Computed values

Task: estimate the SevenNet-l3i5 (machine-learned potential) result for ZnCdMg2O4 in P4/mmm, No. 123.
Answer: lowest optical phonon at the zone centre (negative if imaginary) 99.00 cm⁻¹

Task: estimate the GGA-PBEsol result for Al4PAs3 in R3m, No. 160 (+1.5% equibiaxial strain in (0001)).
Answer: lowest optical phonon at the zone centre (negative if imaginary) 59.74 cm⁻¹, mean electronic relative permittivity 9.343 and long-wavelength refractive index (mean over directions) 3.057